DFT results

Q: What does transition-state theory on optB88-vdW//r2SCAN+rVV10 give for bis(cyclopentadienyl)cobalt adsorbed on a full inhibitor layer of aniline (bound by aniline → C6H6N* + ½ H2; 2.0 per nm²) on bare Co(0001) (1.47 nm² cell) (remark: not checked against measurements; its electronic state is in doubt; the inhibitors move aside, over an unknown barrier; with estimated vibrations)?
A: The molecular desorption activation energy from the local Arrhenius slope at 250 °C is 1.04 eV, the 150 °C rate constant for desorption as the intact molecule, as log10(k/s⁻¹) is 4.1, the 250 °C rate constant for desorption as the intact molecule, as log10(k/s⁻¹) is 6.5 and the 350 °C rate constant for desorption as the intact molecule, as log10(k/s⁻¹) is 8.1.

Q: What does transition-state theory on rev-vdW-DF2//r2SCAN+rVV10 give for tetrakis(dimethylamido)hafnium adsorbed on amorphous MoO3 with 4.1 OH per nm² (a model of molybdenum's native oxide) (1.46 nm² cell) (remark: not checked against measurements; an electron probably moves on adsorption; one patch of a glass that a learned potential made)?
A: The molecular desorption activation energy from the local Arrhenius slope at 250 °C is 1.69 eV, the 150 °C rate constant for desorption as the intact molecule, as log10(k/s⁻¹) is 0.3, the 250 °C rate constant for desorption as the intact molecule, as log10(k/s⁻¹) is 4.1, the 350 °C rate constant for desorption as the intact molecule, as log10(k/s⁻¹) is 6.7 and the 450 °C rate constant for desorption as the intact molecule, as log10(k/s⁻¹) is 8.6.